Simulation summary

We ran r²SCAN+rVV10//rev-vdW-DF2 on HCOOH* → HCOO* + H* on Ru(10-15) with 2.4 nm⁻² of preadsorbed N,N'-dimethylacetamidinate (1.69 nm² cell, Me-amd: N,N'-dimethylacetamidinate) (remark: the same calculation in rev-vdW-DF2 missed its lab check on clean surfaces' barriers) and found that its energy barrier for the surface reaction from the adsorbed initial state is 0.22 eV and its E_a,rev (from separately adsorbed products) is 1.58 eV.
When the iron interstitial in rhombohedral perovskite AlLaO3 (Δμ_i = 0 for all elements, relative to the elemental phases) is calculated with hybrid DFT (HSE06) (remark: a lower state may be missing; a hybrid suits this metal reservoir poorly; not checked against measurements), the defect formation energy E^f for a mid-gap Fermi level is 4.74 eV, the preferred defect charge q with the electron chemical potential at mid-gap is 2 e, the defect formation energy at the valence band maximum (q = +3) is -2.39 eV, the defect formation energy at the valence band maximum (q = +2) is -0.74 eV, the defect formation energy at the valence band maximum (q = +1) is 2.25 eV and the defect formation energy at the valence band maximum (q = 0) is 6.10 eV.